Formula & Space group & System & Functional & Result \\
\hline
trigonal AlBN$_2$ & P3m1 & Si$_\text{B}$ center, 1-in-9 replacement & r2SCAN meta-GGA & lattice parameter a 2.878 angstrom; c 4.685 angstrom; average distance from the impurity site to its closest neighbour 1.760 angstrom; relative change in mean atomic volume 2.288 % \\
tetragonal V$_2$Ta$_2$GeSi & P4mm & Nb$_\text{Ta}$ center (next to 4 Ge and 1 Si), 1-in-8 replacement & r2SCAN meta-GGA & lattice parameter a 3.559 angstrom; c 7.034 angstrom; average distance from the impurity site to the 5 nearest atoms 2.635 angstrom; relative change in mean atomic volume 0.131 % \\
Ga$_2$PAs & - & film, in (010) orientation,, film thickness ca. 14 Å, Miller–Bravais indices {11-20} in the underlying hexagonal lattice & DFT (PBEsol) & lattice parameter a 6.779 angstrom; cell length b 6.873 angstrom; average nearest-neighbor distance 2.339 angstrom; thickness between the outermost atoms 12.32 angstrom \\
InGa3Se4 & P63mc & - & r²SCAN+D3(BJ) & lattice parameter a 3.815 angstrom; c 32.66 angstrom \\
MoPt2Ag & P4/mmm & - & r2SCAN meta-GGA & lattice parameter a 2.798 angstrom; c 8.006 angstrom \\
monoclinic Sn$_3$TaSSe$_7$ & Pm & - & r²SCAN+D3(BJ) & lattice parameter a 6.167 angstrom; cell length b 3.716 angstrom; c 13.38 angstrom \\
trigonal SnLi$_2$F$_6$ & P321 & - & HSE06 hybrid DFT & lattice parameter a 8.786 angstrom; c 4.717 angstrom; D$_{calc}$ 3.895 g cm⁻³; average nearest-neighbor distance 1.960 angstrom; average nearest-neighbor distance around Sn (CN = 6) 1.970 angstrom \\
rhombohedral Ga$_7$P$_2$As$_4$Sb & R3m & Si$_\text{Ga}$ center (site 3 of 7), 1-in-21 replacement & r2SCAN meta-GGA & lattice parameter a 4.018 angstrom; c 68.83 angstrom; average distance from the impurity site to the 4 nearest atoms 2.501 angstrom; relative change in mean atomic volume 0.398 % \\